Calculated properties

Ni₂CuSn (space group P4/mmm), ordered P4/mmm structure with 67% unlike-atom pairs
functional: PBE
volumetric mass density: 9.156 g/cm³
avg. NN distance rNN: 2.595 Å
lattice parameter a: 6.301 Å
lattice constant c: 5.475 Å

NaGe2N3 (space group Cmc21), -0.75% uniaxial strain along [010]
functional: MACE-MPA-0 (machine-learned potential)
strain energy Es: 0.378 meV atom⁻¹
longitudinal stress in uniaxial tension (+) or compression (−): -1.294 GPa

beta-Ge₃N₄, under uniaxial strain of +1.6% in the [0001] direction, other dimensions fixed
functional: r2SCAN
theoretical electronic band gap: 2.5 eV

NbCrN₂ (space group P4/mmm)
functional: revTPSS
DOS within ~0.2 eV of EF: 0.438 states/eV per atom
average Fermi velocity: 6.125 10⁵ m/s
degree of spin polarisation around EF: 0.25 %
largest on-site spin moment: 2.378 Bohr magnetons

ordered Ba₀.₅Sr₀.₅TiO₃ (space group R3m), +2% isotropic strain within the (0001) plane
functional: PBEsol
strain energy Es: 9.711 meV atom⁻¹
average in-plane normal stress (+ tensile, − compressive): 6.352 GPa

Ti₃WSi₄ (space group Pmmm)
functional: PET-OMAD-S (machine-learned potential)
formation energy per atom: -0.4 eV atom⁻¹

PtPdBr₈ (space group Imm2)
functional: PET-MAD-S 1.6 (machine-learned potential)
G_VRH: 7.25 GPa
Hill-averaged Young's modulus: 19.95 GPa
Poisson's ratio from the Hill-averaged bulk and shear moduli: 0.377
polycrystalline P-wave velocity: 2.540 km s⁻¹
transverse acoustic velocity vT in polycrystalline form: 1.129 km s⁻¹
Debye temperature ΘD from the average sound velocity: 125.7 K

Li8HfO6 (space group R-3), at 12 GPa
functional: HSE06@PBE
theoretical smallest direct gap: 7.841 eV

AgInPI (space group R3m)
functional: PBE
DOS within ~0.2 eV of EF: 0.291 states/eV per atom
average Fermi velocity: 4.476 10⁵ m/s

LaScAl₂O₆ (space group R32)
functional: PBE
effective mass of electrons: 2.10 m₀

SrHfS₃ (space group Pm3̄m)
functional: PBEsol
volume per atom: 24 A^3/atom

ZrPtSe₃Te, two-dimensional (2D) nanosheet
functional: PBEsol
lattice parameter a: 3.720 Å
b-axis length: 6.174 Å
avg. NN distance rNN: 2.568 Å
z_max − z_min of the atomic positions: 3.507 Å
minimum first-shell distance around Pt: 2.518 Å
longest Pt–neighbour distance in the first coordination sphere: 2.672 Å